First-principles data

| crystal | symmetry | case | theory | remark | magnetic moment per atom [μB per atom] |
|---|---|---|---|---|---|
| Na2CrF4 | P21/c | (010) slab, thickness t = 14.0 Å | PBEsol+SOC | - | 0.57 |
| Hf2Au3 | - | (110) film, about 7 Å thick, with Cu for the outermost Au | HSE06 | - | 0.17 |
| Ca3Co4Ga2 | C2/m | - | HSE06 | - | 0.68 |
| Mn2GeO4 | - | (010) film, ~14 Å thick, outermost Mn replaced by Mg | HISS | - | 0.95 |
| CrGa2Sb2 | Ibam | (010) surface, 5.8 Å film | GGA-PBEsol | - | 0.39 |
| ScHfRhCo | F-43m | - | optB86b-vdW | - | 0.14 |
| Ta2Nb3Fe | Cm | - | WC | - | 0.04 |
| Mn2Co4Ga2C | - | (101) film, about 8 Å thick (on the ordered crystal's own axes) | HSE06 | - | 1.33 |
| V2Cr2GaSe8 | Imm2 | (110) surface, 15.1 Å film | r2SCAN+rVV10 | - | 0.69 |
| GdPtSi | - | (110) film, ~7 Å thick, outermost Pt replaced by Ni | HSEsol | - | 2.48 |
| Hf4Zr4Ir4CoNi3 | P-43m | - | r²SCAN | - | 0.13 |
| layered perovskite K2NiF4 | - | (001) slab, thickness t = 13.0 Å | r2SCAN+rVV10 | not the ground state | 0.29 |
| Ti2CrCo | Fm-3m | (110) slab, thickness t = 8.4 Å | r²SCAN | doubtful | 0.61 |
| Sr2NiO3Cl | - | (100) film, approximately 8 Å thick | GGA-PBEsol | - | 0.15 |
| Mn2Co2SiGe | P-6m2 | - | GGA-PBEsol | - | 0.86 |
| UCoP2 | P4/nmm | (100) slab, thickness t = 7.3 Å | LDA | - | 0.29 |